KLa$_2$O$_6$Ru in C2/m, monoclinic was studied in LAK (remark: not the ground state; doubtful: it includes the strain energy of another functional's geometry), where its formation enthalpy equals -2.65 eV/atom.

Al$_6$CoPd$_4$Ru in I4/mmm, tetragonal was studied in r2SCAN+rVV10, where its mean atomic volume equals 13.5 Å³ per atom.

Within PET-MAD-S 1.6 (machine-learned potential), BaCa3Se4 in P4/mmm (at 4 GPa) is found to have a mean atomic volume of 27.1 Å³ per atom.

Li$_2$PtSb in F$\bar{4}$3m, cubic was studied in PBEsol, where its average DOS within approximately ±0.2 eV of the Fermi level equals 0.299 states/eV per atom, its avg. Fermi velocity v$_F$ equals 8.335 10⁵ m/s, its Hill-averaged shear modulus G$_H$ equals 33.32 GPa, its aggregate Young's modulus Y (VRH) equals 89.02 GPa, its elastic stiffness c11 equals 106.3 GPa and its elastic stiffness c12 equals 82.32 GPa.

AgCdTa in P4/nmm, tetragonal was studied in PBEsol, where its average DOS within approximately ±0.2 eV of the Fermi level equals 0.641 states/eV per atom, its direction-averaged Drude plasma frequency equals 5.154 eV, its basal-plane Drude plasma energy ħω_p equals 5.807 eV, its Drude plasma energy ħω_p along the c axis equals 3.499 eV, its product of resistivity and electron mean free path, averaged over directions equals 11.12 10⁻¹⁶ Ω m² and its product of resistivity and electron mean free path in the ab plane equals 9.004 10⁻¹⁶ Ω m².

Within SevenNet-l3i5 (machine-learned potential), GaIn$_4$N$_5$ in I4/m, tetragonal is found to have a compression modulus of 169 GPa.

Within r2SCAN, Ru$_2$Ti$_3$Zn in P4/mmm, tetragonal is found to have a formation enthalpy of -0.64 eV/atom.

Within PBEsol, LaNi3Rh2 in Cmmm is found to have an average DOS within approximately ±0.2 eV of the Fermi level of 1.050 states/eV per atom, a direction-averaged Drude plasma frequency of 4.168 eV and a product of resistivity and electron mean free path, averaged over directions of 9.378 10⁻¹⁶ Ω m².

Cl$_6$Cs$_2$LiLu in Fm$\bar{3}$m, cubic was studied in PBEsol, where its softest optical mode frequency at q = 0 (negative if unstable) equals 48.20 cm^-1.

Ba$_2$CaSrTe$_4$ in P2/m, monoclinic was studied in TASK (remark: doubtful), where its m$_e$* equals 0.39 m_e.

Within rev-vdW-DF2, Sr2BaPbS4 in P2/m (remark: doubtful) is found to have a m$_e$* of 0.38 m_e.

Within PET-OMAD-S (machine-learned potential), B$_3$Ir$_2$ in P6$_3$/mmc, hexagonal is found to have an elastic stiffness c44 of 128.0 GPa, a Poisson's ratio (Voigt–Reuss–Hill average) of 0.396, a speed of sound (longitudinal, polycrystalline) of 5.206 km s⁻¹, a polycrystalline transverse sound velocity of 2.162 km s⁻¹ and a Debye temperature derived from elastic moduli of 338.8 K.